Simulation summary

Crystal, Symmetry, System, Functional, Remark, Result
Cu1 Hf2 Ir1 Ti2, "P4/mmm, no. 123", -3.6% biaxial strain in the (001) plane, TM, -, mean density of states in a window of roughly ±0.2 eV centred on EF 0.532 states/eV per atom
Ag3 Cu4 Sn3, "P3m1, no. 156", -4.5% biaxial strain in the (0001) plane, revTPSS, -, mean density of states in a window of roughly ±0.2 eV centred on EF 0.372 states/eV per atom
Co1 Ir1 Y2, "P4/mmm, no. 123", -, revTPSS, -, mean density of states in a window of roughly ±0.2 eV centred on EF 0.406 states/eV per atom; average Fermi velocity 5.938 10⁵ m/s; DOS spin polarization near EF 10.01 %; maximum spin magnetic moment on a single atom 1.042 Bohr magnetons
C2 Nb1 Ta1, "P-3m1, no. 164", -, r²SCAN, doubtful, mean density of states in a window of roughly ±0.2 eV centred on EF 0.466 states/eV per atom
Al3 Hf2 Ti2, "P6/mmm, no. 191", +3% uniaxial strain along [1-100], r²SCAN, -, mean density of states in a window of roughly ±0.2 eV centred on EF 0.440 states/eV per atom; strain energy per atom 10.61 meV/atom; applied uniaxial stress (σ > 0 for tension) 6.468 GPa
CaIr2Al7, I4/mmm, -, optB88-vdW, -, mean density of states in a window of roughly ±0.2 eV centred on EF 0.494 states/eV per atom
As1 Ga1 In4 Sb4, "R3m, no. 160", +1.5% uniaxial strain along [0001], OFR2, -, mean density of states in a window of roughly ±0.2 eV centred on EF 0.067 states/eV per atom
F1 S1 Sm1, "P4/nmm, no. 129", -, vdW-DF2, -, mean density of states in a window of roughly ±0.2 eV centred on EF 1.904 states/eV per atom; DOS spin polarization near EF 98.78 %; maximum spin magnetic moment on a single atom 5.077 Bohr magnetons
Br3 Cd3 Sb1, "Pm-3m, no. 221", -3.6% biaxial strain in the (111) plane, GGA-PBEsol, -, mean density of states in a window of roughly ±0.2 eV centred on EF 0.171 states/eV per atom; strain energy per atom 14.26 meV/atom; avg. in-plane stress (+ = tension) -2.261 GPa
Al3 Ga3 Mn2, "C222, no. 21", -1.2% biaxial strain in the (001) plane, r²SCAN, -, mean density of states in a window of roughly ±0.2 eV centred on EF 0.279 states/eV per atom; DOS spin polarization near EF 59.95 %; maximum spin magnetic moment on a single atom 2.258 Bohr magnetons
TiIr7, Fm-3m, -, HSEsol, -, mean density of states in a window of roughly ±0.2 eV centred on EF 0.410 states/eV per atom
Al1 As1 Ga3 Sb3, "P3m1, no. 156", -1% biaxial strain in the (0001) plane, r²SCAN, -, mean density of states in a window of roughly ±0.2 eV centred on EF 0.022 states/eV per atom; strain energy per atom 2.477 meV/atom; avg. in-plane stress (+ = tension) -1.399 GPa
Mo1 S2 Te2 V1, "R3m, no. 160", -, LDA, -, mean density of states in a window of roughly ±0.2 eV centred on EF 0.362 states/eV per atom; DOS spin polarization near EF -57.80 %; maximum spin magnetic moment on a single atom 0.711 Bohr magnetons
Ni8 Si1, "I4/mmm, no. 139", -, HSE, -, mean density of states in a window of roughly ±0.2 eV centred on EF 0.338 states/eV per atom; DOS spin polarization near EF -36.87 %; maximum spin magnetic moment on a single atom 0.801 Bohr magnetons
Ti2WAl2, C2/m, -, optB88-vdW, -, mean density of states in a window of roughly ±0.2 eV centred on EF 0.718 states/eV per atom
A15 V3Si, "Pm-3n, no. 223", +0.5% uniaxial strain along [110], SCAN+rVV10, -, mean density of states in a window of roughly ±0.2 eV centred on EF 1.435 states/eV per atom